DFT results

DFT (r2SCAN) run on zinc-blende AlAs (F-43m), interstitial Fe finished: distance from the Fe atom to its nearest neighbour, As (charge +2) = 2.46 Å, distance from the Fe atom to its nearest neighbour, Al (charge +1) = 2.53 Å, distance from the Fe atom to its nearest neighbour, Al (charge 0) = 2.47 Å